* SrPt2Cd3 (P6/mmm): SevenNet-l3i5 (machine-learned potential) polycrystalline shear modulus in the Voigt-Reuss-Hill approximation 26.32 GPa, isotropic Young's modulus in the Voigt–Reuss–Hill (VRH) scheme 71.24 GPa, second-order elastic constant C<sub>11</sub> 97.72 GPa, second-order elastic constant C<sub>12</sub> 57.92 GPa, second-order elastic constant C<sub>13</sub> 72.02 GPa, second-order elastic constant C<sub>33</sub> 162.7 GPa
* Au<sub>2</sub>AsPSe<sub>8</sub> (P1): PET-OMat-S+D3(BJ) (machine-learned potential) polycrystalline shear modulus in the Voigt-Reuss-Hill approximation 10.30 GPa, isotropic Young's modulus in the Voigt–Reuss–Hill (VRH) scheme 26.01 GPa, highest Γ-point phonon frequency of the simulation cell 429.8 cm⁻¹, ΔH<sub>mix</sub> relative to AuPSe<sub>4</sub> (P-1) and AuAsSe<sub>4</sub> (P-1) 0.359 meV atom⁻¹, Poisson's ratio (Hill) 0.263
* MgIn<sub>2</sub>PbCl<sub>6</sub> (R3): GGA-PBEsol polycrystalline shear modulus in the Voigt-Reuss-Hill approximation 6.24 GPa, isotropic Young's modulus in the Voigt–Reuss–Hill (VRH) scheme 17.23 GPa, second-order elastic constant C<sub>11</sub> 41.31 GPa, second-order elastic constant C<sub>12</sub> 31.02 GPa, second-order elastic constant C<sub>13</sub> 20.08 GPa
* ScIrRhSi2 (I-4m2): SevenNet-l3i5 (machine-learned potential) polycrystalline shear modulus in the Voigt-Reuss-Hill approximation 47.61 GPa, isotropic Young's modulus in the Voigt–Reuss–Hill (VRH) scheme 130.6 GPa, second-order elastic constant C<sub>11</sub> 226.0 GPa, second-order elastic constant C<sub>12</sub> 154.9 GPa, second-order elastic constant C<sub>13</sub> 121.6 GPa, second-order elastic constant C<sub>33</sub> 270.9 GPa
* Cs<sub>2</sub>H<sub>6</sub>GeO<sub>6</sub> (R-3): r²SCAN polycrystalline shear modulus in the Voigt-Reuss-Hill approximation 6.13 GPa, isotropic Young's modulus in the Voigt–Reuss–Hill (VRH) scheme 16.58 GPa, second-order elastic constant C<sub>11</sub> 37.59 GPa, second-order elastic constant C<sub>12</sub> 20.06 GPa, second-order elastic constant C<sub>13</sub> 15.74 GPa
* Cd<sub>3</sub>Be<sub>2</sub>S<sub>4</sub>Se (R3m): MACE-MPA-0 (machine-learned potential) polycrystalline shear modulus in the Voigt-Reuss-Hill approximation 16.53 GPa, isotropic Young's modulus in the Voigt–Reuss–Hill (VRH) scheme 45.34 GPa, second-order elastic constant C<sub>11</sub> 76.97 GPa, second-order elastic constant C<sub>12</sub> 44.31 GPa, second-order elastic constant C<sub>13</sub> 41.54 GPa, second-order elastic constant C<sub>33</sub> 133.8 GPa
* K<sub>4</sub>ICl<sub>7</sub> (P1): r²SCAN polycrystalline shear modulus in the Voigt-Reuss-Hill approximation 5.01 GPa, isotropic Young's modulus in the Voigt–Reuss–Hill (VRH) scheme 13.10 GPa, highest Γ-point phonon frequency of the simulation cell 358.6 cm⁻¹, ΔH<sub>mix</sub> relative to KCl<sub>2</sub> (C2/m) and KI<sub>2</sub> (C2/m) 56.36 meV atom⁻¹, Poisson's ratio (Hill) 0.308, longitudinal wave velocity of the polycrystalline aggregate 2.914 km s⁻¹
* Co<sub>3</sub>V<sub>2</sub>O<sub>8</sub> (P-1): CHGNet 0.3.0 (machine-learned potential) polycrystalline shear modulus in the Voigt-Reuss-Hill approximation 15.76 GPa, isotropic Young's modulus in the Voigt–Reuss–Hill (VRH) scheme 42.50 GPa, Poisson's ratio (Hill) 0.348, longitudinal wave velocity of the polycrystalline aggregate 4.100 km s⁻¹, transverse acoustic velocity v<sub>T</sub> in polycrystalline form 1.980 km s⁻¹, Debye temperature Θ<sub>D</sub> from the average sound velocity 282.4 K
* Cd2YSnN (P4/mmm): PET-OMat-S (machine-learned potential) polycrystalline shear modulus in the Voigt-Reuss-Hill approximation 29.98 GPa, isotropic Young's modulus in the Voigt–Reuss–Hill (VRH) scheme 78.71 GPa, second-order elastic constant C<sub>11</sub> 91.88 GPa, second-order elastic constant C<sub>12</sub> 52.26 GPa, second-order elastic constant C<sub>13</sub> 47.71 GPa, second-order elastic constant C<sub>33</sub> 169.2 GPa
* TaMn4Rh (F-43m): GGA-PBEsol polycrystalline shear modulus in the Voigt-Reuss-Hill approximation 123.4 GPa, isotropic Young's modulus in the Voigt–Reuss–Hill (VRH) scheme 324.4 GPa, second-order elastic constant C<sub>11</sub> 454.0 GPa, second-order elastic constant C<sub>12</sub> 210.7 GPa, second-order elastic constant C<sub>44</sub> 124.5 GPa, Poisson's ratio (Hill) 0.315
* Hf<sub>2</sub>Zr<sub>2</sub>P (P-3m1): SevenNet-l3i5 (machine-learned potential) polycrystalline shear modulus in the Voigt-Reuss-Hill approximation 30.32 GPa, isotropic Young's modulus in the Voigt–Reuss–Hill (VRH) scheme 83.25 GPa, second-order elastic constant C<sub>11</sub> 124.9 GPa, second-order elastic constant C<sub>12</sub> 79.98 GPa, second-order elastic constant C<sub>13</sub> 107.6 GPa, second-order elastic constant C<sub>33</sub> 205.1 GPa
* Sr<sub>2</sub>LaNbO<sub>6</sub> (C2/m): SevenNet-0 (machine-learned potential) polycrystalline shear modulus in the Voigt-Reuss-Hill approximation 46.23 GPa, isotropic Young's modulus in the Voigt–Reuss–Hill (VRH) scheme 122.6 GPa, Poisson's ratio (Hill) 0.326, longitudinal wave velocity of the polycrystalline aggregate 5.786 km s⁻¹, transverse acoustic velocity v<sub>T</sub> in polycrystalline form 2.939 km s⁻¹, Debye temperature Θ<sub>D</sub> from the average sound velocity 392.4 K
* MoCuAl (I4mm): PET-OMAD-S (machine-learned potential) polycrystalline shear modulus in the Voigt-Reuss-Hill approximation 54.01 GPa, isotropic Young's modulus in the Voigt–Reuss–Hill (VRH) scheme 146.3 GPa, second-order elastic constant C<sub>11</sub> 281.5 GPa, second-order elastic constant C<sub>12</sub> 99.76 GPa, second-order elastic constant C<sub>13</sub> 140.4 GPa, second-order elastic constant C<sub>33</sub> 194.3 GPa
* YHf<sub>2</sub> (R-3m): MACE-MPA-0 (machine-learned potential) polycrystalline shear modulus in the Voigt-Reuss-Hill approximation 39.88 GPa, isotropic Young's modulus in the Voigt–Reuss–Hill (VRH) scheme 102.9 GPa, second-order elastic constant C<sub>11</sub> 136.9 GPa, second-order elastic constant C<sub>12</sub> 60.52 GPa, second-order elastic constant C<sub>13</sub> 51.17 GPa, second-order elastic constant C<sub>33</sub> 136.2 GPa
* Be<sub>2</sub>GeSiP<sub>4</sub> (I-4): PET-OMat-S (machine-learned potential) polycrystalline shear modulus in the Voigt-Reuss-Hill approximation 65.31 GPa, isotropic Young's modulus in the Voigt–Reuss–Hill (VRH) scheme 156.6 GPa, second-order elastic constant C<sub>11</sub> 149.1 GPa, second-order elastic constant C<sub>12</sub> 54.46 GPa, second-order elastic constant C<sub>13</sub> 54.66 GPa, second-order elastic constant C<sub>33</sub> 153.5 GPa
* La<sub>6</sub>N<sub>2</sub>O<sub>2</sub>Se<sub>3</sub>S (Cm): SevenNet-0 (machine-learned potential) polycrystalline shear modulus in the Voigt-Reuss-Hill approximation 27.83 GPa, isotropic Young's modulus in the Voigt–Reuss–Hill (VRH) scheme 70.94 GPa, highest Γ-point phonon frequency of the simulation cell 466.9 cm⁻¹, ΔH<sub>mix</sub> relative to La<sub>3</sub>NOS<sub>2</sub> (C2/m) and La<sub>3</sub>NOSe<sub>2</sub> (C2/m) 7.760 meV atom⁻¹, Poisson's ratio (Hill) 0.275, longitudinal wave velocity of the polycrystalline aggregate 3.952 km s⁻¹
* InGa<sub>6</sub>P<sub>5</sub>As<sub>2</sub> (R3m): GFN1-xTB (tight binding) polycrystalline shear modulus in the Voigt-Reuss-Hill approximation 33.75 GPa, isotropic Young's modulus in the Voigt–Reuss–Hill (VRH) scheme 86.53 GPa, second-order elastic constant C<sub>11</sub> 115.5 GPa, second-order elastic constant C<sub>12</sub> 42.95 GPa, second-order elastic constant C<sub>13</sub> 36.82 GPa, second-order elastic constant C<sub>33</sub> 130.8 GPa
* TiMoAlN (P-6m2): PET-MAD-S 1.6 (machine-learned potential) polycrystalline shear modulus in the Voigt-Reuss-Hill approximation 94.76 GPa, isotropic Young's modulus in the Voigt–Reuss–Hill (VRH) scheme 239.8 GPa, second-order elastic constant C<sub>11</sub> 266.4 GPa, second-order elastic constant C<sub>12</sub> 94.41 GPa, second-order elastic constant C<sub>13</sub> 125.0 GPa, second-order elastic constant C<sub>33</sub> 325.9 GPa
* Cd2Zn2SeS3 (C2): PET-OMAD-S (machine-learned potential) polycrystalline shear modulus in the Voigt-Reuss-Hill approximation 23.45 GPa, isotropic Young's modulus in the Voigt–Reuss–Hill (VRH) scheme 62.76 GPa, Poisson's ratio (Hill) 0.338, longitudinal wave velocity of the polycrystalline aggregate 4.429 km s⁻¹, transverse acoustic velocity v<sub>T</sub> in polycrystalline form 2.191 km s⁻¹, Debye temperature Θ<sub>D</sub> from the average sound velocity 259.2 K
* Nb2Ru2CN (Pm): PET-OMat-S (machine-learned potential) polycrystalline shear modulus in the Voigt-Reuss-Hill approximation 85.56 GPa, isotropic Young's modulus in the Voigt–Reuss–Hill (VRH) scheme 228.9 GPa, Poisson's ratio (Hill) 0.338, longitudinal wave velocity of the polycrystalline aggregate 6.165 km s⁻¹, transverse acoustic velocity v<sub>T</sub> in polycrystalline form 3.053 km s⁻¹, Debye temperature Θ<sub>D</sub> from the average sound velocity 439.8 K
* CsAlC<sub>2</sub>O<sub>6</sub> (R-3): PET-OMat-S (machine-learned potential) polycrystalline shear modulus in the Voigt-Reuss-Hill approximation 29.91 GPa, isotropic Young's modulus in the Voigt–Reuss–Hill (VRH) scheme 76.68 GPa, second-order elastic constant C<sub>11</sub> 154.2 GPa, second-order elastic constant C<sub>12</sub> 26.57 GPa, second-order elastic constant C<sub>13</sub> 34.05 GPa, second-order elastic constant C<sub>33</sub> 66.25 GPa
* Cu<sub>2</sub>InBS<sub>4</sub> (I-4): PET-OMAD-S (machine-learned potential) polycrystalline shear modulus in the Voigt-Reuss-Hill approximation 34.78 GPa, isotropic Young's modulus in the Voigt–Reuss–Hill (VRH) scheme 92.72 GPa, highest Γ-point phonon frequency of the simulation cell 589.3 cm⁻¹, ΔH<sub>mix</sub> relative to CuInS<sub>2</sub> (I-42d) and CuBS<sub>2</sub> (I-42d) 26.79 meV atom⁻¹, Poisson's ratio (Hill) 0.333, longitudinal wave velocity of the polycrystalline aggregate 5.476 km s⁻¹
* Cd<sub>2</sub>HgZn<sub>3</sub>Se<sub>6</sub> (P3m1): GGA-PBEsol polycrystalline shear modulus in the Voigt-Reuss-Hill approximation 19.80 GPa, isotropic Young's modulus in the Voigt–Reuss–Hill (VRH) scheme 53.20 GPa, second-order elastic constant C<sub>11</sub> 81.74 GPa, second-order elastic constant C<sub>12</sub> 44.10 GPa, second-order elastic constant C<sub>13</sub> 38.97 GPa
* NaZr<sub>2</sub>SbTe<sub>2</sub> (R-3m): MACE-MPA-0 (machine-learned potential) polycrystalline shear modulus in the Voigt-Reuss-Hill approximation 18.68 GPa, isotropic Young's modulus in the Voigt–Reuss–Hill (VRH) scheme 48.69 GPa, second-order elastic constant C<sub>11</sub> 62.98 GPa, second-order elastic constant C<sub>12</sub> 30.38 GPa, second-order elastic constant C<sub>13</sub> 30.69 GPa, second-order elastic constant C<sub>33</sub> 62.19 GPa
* B5P2AsSb2 (C2): PET-OMat-S (machine-learned potential) polycrystalline shear modulus in the Voigt-Reuss-Hill approximation 109.0 GPa, isotropic Young's modulus in the Voigt–Reuss–Hill (VRH) scheme 252.1 GPa, Poisson's ratio (Hill) 0.157, empirically estimated Vickers hardness 16.45 GPa, longitudinal wave velocity of the polycrystalline aggregate 7.347 km s⁻¹, transverse acoustic velocity v<sub>T</sub> in polycrystalline form 4.687 km s⁻¹
* BaSrZr<sub>2</sub>O<sub>6</sub> (R3): MACE-MPA-0 (machine-learned potential) polycrystalline shear modulus in the Voigt-Reuss-Hill approximation 44.56 GPa, isotropic Young's modulus in the Voigt–Reuss–Hill (VRH) scheme 117.0 GPa, highest Γ-point phonon frequency of the simulation cell 617.2 cm⁻¹, ΔH<sub>mix</sub> relative to SrZrO<sub>3</sub> (R-3) and BaZrO<sub>3</sub> (R-3) 1.664 meV atom⁻¹, Poisson's ratio (Hill) 0.313, longitudinal wave velocity of the polycrystalline aggregate 5.632 km s⁻¹
* Zn<sub>7</sub>S<sub>6</sub>Se (R3m): PET-OMAD-S+D3(BJ) (machine-learned potential) polycrystalline shear modulus in the Voigt-Reuss-Hill approximation 32.35 GPa, isotropic Young's modulus in the Voigt–Reuss–Hill (VRH) scheme 85.42 GPa, second-order elastic constant C<sub>11</sub> 131.9 GPa, second-order elastic constant C<sub>12</sub> 57.09 GPa, second-order elastic constant C<sub>13</sub> 48.38 GPa, second-order elastic constant C<sub>33</sub> 141.2 GPa
* Co3NiV2Si6 (Fmm2): PET-OMat-S (machine-learned potential) polycrystalline shear modulus in the Voigt-Reuss-Hill approximation 70.66 GPa, isotropic Young's modulus in the Voigt–Reuss–Hill (VRH) scheme 185.2 GPa, highest Γ-point phonon frequency of the simulation cell 400.7 cm⁻¹, ΔH<sub>mix</sub> relative to Co<sub>2</sub>VSi<sub>3</sub> (P-4m2) and Ni<sub>2</sub>VSi<sub>3</sub> (P-4m2) -20.34 meV atom⁻¹, Poisson's ratio (Hill) 0.310, longitudinal wave velocity of the polycrystalline aggregate 6.952 km s⁻¹
* Ti<sub>3</sub>ZnCo<sub>2</sub> (P4/mmm): PET-OMat-S (machine-learned potential) polycrystalline shear modulus in the Voigt-Reuss-Hill approximation 38.98 GPa, isotropic Young's modulus in the Voigt–Reuss–Hill (VRH) scheme 106.8 GPa, second-order elastic constant C<sub>11</sub> 177.4 GPa, second-order elastic constant C<sub>12</sub> 122.6 GPa, second-order elastic constant C<sub>13</sub> 122.6 GPa, second-order elastic constant C<sub>33</sub> 154.0 GPa
* Sc<sub>3</sub>Al<sub>2</sub>N<sub>5</sub> (Immm): PET-OMAD-S (machine-learned potential) polycrystalline shear modulus in the Voigt-Reuss-Hill approximation 151.2 GPa, isotropic Young's modulus in the Voigt–Reuss–Hill (VRH) scheme 368.4 GPa, Poisson's ratio (Hill) 0.218, longitudinal wave velocity of the polycrystalline aggregate 9.905 km s⁻¹, transverse acoustic velocity v<sub>T</sub> in polycrystalline form 5.949 km s⁻¹, Debye temperature Θ<sub>D</sub> from the average sound velocity 907.6 K
* Bi<sub>4</sub>Te<sub>4</sub>I<sub>3</sub>Cl (Cm): PET-OMat-S+D3(BJ) (machine-learned potential) polycrystalline shear modulus in the Voigt-Reuss-Hill approximation 11.35 GPa, isotropic Young's modulus in the Voigt–Reuss–Hill (VRH) scheme 28.84 GPa, Poisson's ratio (Hill) 0.271
* BaPdSiGe2 (I4mm, tetragonal): PET-OMat-S (machine-learned potential) polycrystalline shear modulus in the Voigt-Reuss-Hill approximation 34.08 GPa, isotropic Young's modulus in the Voigt–Reuss–Hill (VRH) scheme 87.48 GPa, second-order elastic constant C<sub>11</sub> 102.5 GPa, second-order elastic constant C<sub>12</sub> 53.80 GPa, second-order elastic constant C<sub>13</sub> 48.72 GPa, second-order elastic constant C<sub>33</sub> 98.53 GPa